Computed values

## InGaSe2, sheet
PBE+D3(BJ) results
remark: doubtful
electron affinity: 4.45 eV

## Bi₂SeTe₂, two-dimensional (2D) nanosheet
GGA-PBE results
remark: doubtful: it includes the strain energy of another functional's geometry
formation energy: -0.26 eV per atom

## NbW₂CrP₂ (No. 99)
GGA-PBE results
lattice constant a: 3.182 Å
lattice constant c: 8.660 Å
density: 10.88 g/cm³
mean distance to the nearest neighbour: 2.531 Å
mean distance from P to its 14 nearest neighbours: 2.836 Å

## Au₂Cu₂In₃Sn (No. 25)
GGA-PBE results
formation energy: -0.09 eV per atom